tantalum disilicide (TaSi2) (I4/mmm), (0 0 1) face, terminated by Si over Ta / r2SCAN meta-GGA / outward shift δz of outer Si atoms with respect to mid-slab: -0.28 Å
MoS2Se4Te2W3 (0001) (P3m1), terminated by S over W, S, Se and W / r2SCAN+rVV10 / work function: 4.89 eV
Nb2Se9 (P-1), H in an interstitial position (H_i) / r2SCAN+rVV10 with HSE06 band edges / number of unpaired electrons in the 0 charge state: 1 / number of unpaired electrons in the -1 charge state: 0.00
Au2TiZn (1 0 0) (Fm-3m), terminated by TiZn over 2 Au / r2SCAN meta-GGA / work function: 3.91 eV